Computed values

[LDA (VWN)] periclase (magnesium oxide), (110) slab, 6.0 Å film (remark: doubtful: it includes the strain energy of another functional's geometry): surface energy γ = 2.39 J m-2 [observed: MgO (Fm-3m): mean surface energy = 1 J/m² (298 K, in vacuum or inert gas)]
[revTPSS] MgScAg2 (P4/mmm): calculated bandgap = 0.00 eV
[DFT-PBEsol] YFeNiPt3 (P-6m2) (remark: doubtful: the cell and its end members may not have kept one structure): E_mix (ref. YFeNi4 and YFePt4, both P-6m2) = -73.42 meV atom⁻¹
[PBE+D3] SnGe (0001) (R-3m), 7.1 Å film, hydrogen-capped: IP = 4.59 eV